Simulation summary

crystal, symmetry, case, method, volume [Å³/atom]
Ni₇Fe, Fm3̄m, -, MEAM (force field), 11.1
WTiHfN₃, I4mm, -, MACE-MPA-0 (machine-learned potential), 10.8
V₄NiZn₅O₁₆, C2/m, -, MACE-MPA-0 (machine-learned potential), 11.7
ZrP₂O₆F₂, P3̄m1, (0001) in-plane biaxial strain of +3%, HSE06+D3(BJ), 13.6